DFT results

Au3NbTe4 (P-43m)
functional: r2SCAN+rVV10
C11: 61.2 GPa
C12: 19.7 GPa
C44: 17.2 GPa

Ag2PdIrF8 (#2)
functional: r²SCAN
atomic volume: 14.7 Å^3/atom